First-principles data

At the DFT (r2SCAN) level, LiSrP (No. 194) (T = 600 K) shows a κL along a in a single 100 nm grain of 1.4 W/(m·K), a κL along b in a single 100 nm grain of 1.4 W/(m·K) and a c-axis lattice thermal conductivity of a single 100 nm grain of 1.4 W/(m·K). According to DFT (r2SCAN), YWN3 (No. 40) (T = 300 K) has a phonon frequency below which 50% of the heat is carried of 58 cm⁻¹ and a phonon frequency below which 90% of the heat is carried of 173 cm⁻¹. At the r²SCAN with spin–orbit coupling level, n-type carriers in Ga2TeSe4 (No. 87) shows a Seebeck coefficient (1e+18 cm⁻³ doping, 900 K) of -714 μV/K, a Seebeck coefficient (1e+19 cm⁻³ doping, 900 K) of -516 μV/K, a Seebeck coefficient (1e+20 cm⁻³ doping, 900 K) of -322 μV/K and a Seebeck coefficient (1e+21 cm⁻³ doping, 900 K) of -148 μV/K. At the DFT (r2SCAN) level, beta-SrAl2O4 (No. 173) shows a S11 + S12 at 0 K of 4.82 1/TPa, a S13 at 0 K of -1.62 1/TPa and a S33 at 0 K of 8.65 1/TPa.